YAG (YAG) (Ia-3d, #230), Ir-on-Y substitution (Ir_Y), with the pure elements as reservoirs
functional: r2SCAN with HSE06 band edges
remark: not checked against measurements
midgap formation energy: 11.13 eV
equilibrium charge state for a mid-gap Fermi level: 0.00 e

otherwise unpassivated AlAs(110) surface, reaction H2(g) + CH3* → H* + CH4(g) (exchange with a surface group; the molecule's H atom bonds to the surface group's C atom, and the rest of the molecule stays on the surface) at a surface Al atom, a neighbouring As bears H, 1.36 nm² cell
functional: transition-state theory on rev-vdW-DF2//r2SCAN+rVV10
remark: not checked against measurements
log10(rate/s⁻¹) per free site from the gas at 1 Torr, 400 °C: -4.8
log10(rate/s⁻¹) per free site from the gas at 1 Torr, 550 °C: -3.3
log10(rate/s⁻¹) per free site from the gas at 1 Torr, 700 °C: -2.3

InGaZnO4, recoiling O atom, layered, Ga/Zn-ordered structure, axes b < a < c, bonded to 2 Ga and 2 Zn, 182-atom cell at 0 K, kicked about 3° off the line of one of its bonds, away from that neighbour, 62° from pointing at a bonded neighbour, 102° from the c axis, on a line that passes 1.0 Å from the O atom 4.2 Å ahead, one trajectory after a recoil of 15.7 eV
functional: r2SCAN molecular dynamics
remark: may be off, as a trajectory didn't conserve energy well
minimum In–In distance reached in the cell: 3.15 angstrom
minimum In–O distance reached in the cell: 1.92 angstrom
minimum In–Zn distance reached in the cell: 3.26 angstrom
minimum O–O distance reached in the cell: 1.37 angstrom
minimum O–Zn distance reached in the cell: 1.75 angstrom
minimum Zn–Zn distance reached in the cell: 2.77 angstrom

CdTe (F-43m), interstitial Cu at the Cd core of the Frank partial of interstitial type, Burgers vector 1/3⟨111⟩, line along ⟨110⟩, fault plane (111), lowest core structure found, one defect per 18.5 Å of line
functional: DFT (r2SCAN)
remark: not checked against measurements
most stable charge state at the dislocation core with the Fermi level 65% of the way up the gap: 1 e
most stable charge state in the bulk with the Fermi level 65% of the way up the gap: 1 e

interstitial oxygen just below the Si/Ti-terminated (0001) surface of Ti₅Si₃, 2.1 O atoms/nm², most stable site up to 2.15 Å deep
functional: rev-vdW-DF2
smallest of the three oxygen vibration frequencies in the rigid-lattice approximation: 389 cm⁻¹
median of the three oxygen vibration frequencies in the rigid-lattice approximation: 413 cm⁻¹
vibrational wavenumber of O in the frozen host (highest of its three modes): 414 cm⁻¹

a Si vacancy near the interface of SiO2 on Si0.75Ge0.25(110) strained to Si, 0.8 Å into the Si0.75Ge0.25 from interface 1, at a site bonded to 1 O + 3 Si
functional: hybrid DFT (HSE06)
remark: one site in one model; this method missed its lab check
isotropic Si-29 hyperfine coupling constant of the atom with the largest spin density, charge state -1: -459.1 MHz

anatase TiO2 (I41/amd) with W on 6.25% of the Ti sites (1.8×10²¹ cm⁻³), periodic array of neutral dopants, at the undoped r2SCAN lattice, no spin-orbit coupling
functional: LAK on r2SCAN geometries
remark: not checked against measurements
Fermi energy measured from the bottom of the conduction band for rigid filling of the undoped host bands with as many electrons: 0.596 eV
N(E_F) of the undoped host with rigid bands filled to the same electron concentration: 1.5e+22 per eV per cm³

pristine Cu₂O(111) after adsorption of 9.7 HBr/nm², 1.24 nm² cell
functional: r2SCAN+rVV10
remark: a rebuilt layer, which a real surface needn't reach
Bader charge state (average net charge) of newly added H attached to 1 O: 0.63 e
average H-O distance for added H with 1 bonded O neighbors: 0.994 angstrom

CH₃CHCHNCH₃* → CH₃CCHNCH₃* + H* on Al/Cu-terminated θ-CuAl₂(101)
functional: harmonic transition-state theory on r2SCAN+rVV10//rev-vdW-DF2
remark: the same calculation in rev-vdW-DF2 missed its lab check on barriers
log10(k_f/s⁻¹) at 200 °C: 5.1
log10(k_f/s⁻¹) at 300 °C: 6.5
log10(k_f/s⁻¹) at 400 °C: 7.4

SrRuO₃/t-BaTiO₃ (P4mm)/SrRuO₃ (001) junction with RuO₂-terminated electrodes at zero bias (short circuit), 17 cation planes thick, ending in BaO, cubic perovskite SrRuO3 strained to fit the film, abrupt single-domain model, with La in place of all the outermost cations at its top interface, polarized away from the top interface, reached by spontaneous reversal from the opposite polarity
functional: PBEsol on r2SCAN+rVV10 geometries
remark: not checked against measurements; sensitive to spin; a band edge is near the Fermi level in r2SCAN+rVV10, so carriers may spill into the film; sensitive to spin in the reference capacitor
shift of the top interface's electron barrier from the stoichiometric interface's (with the stoichiometric capacitor polarized the opposite way): 0.09 eV

Re (P63/mmc), in tension along [2-1-10], other stresses relaxed
functional: DFT (r2SCAN)
remark: in r2SCAN the structure is unstable, or nearly so, even before it's strained
ΔV/V_0 at 1% tensile strain: 0.4 %
ΔV/V_0 at 2.5% tensile strain: 1.0 %
ΔV/V_0 at 5% tensile strain: 1.6 %
ΔV/V_0 at 7.5% tensile strain: 2.1 %

a-InGaO (In:Ga = 1:2), O atom (neighbours Ga at 1.86 Å (which has 4 O), Ga at 1.98 Å (4 O), In at 2.14 Å (6 O); 3.08 Å from the defect) at an O vacancy holding one H (charge 0; as H on metal; the missing O was bonded to 1 In and 2 Ga; nearest metals Ga at 1.7 Å, Ga at 1.9 Å, Ga at 3.0 Å, Ga at 3.2 Å and In at 3.3 Å)
functional: LAK on r2SCAN geometries
remark: a learned potential made the glass; it may ionize in a larger cell; this form is never the stable one in HSE06
N_s↑ − N_s↓ in the atom's PAW sphere: 0.010 electrons
p-orbital spin population in the atom's PAW sphere: 0.072 electrons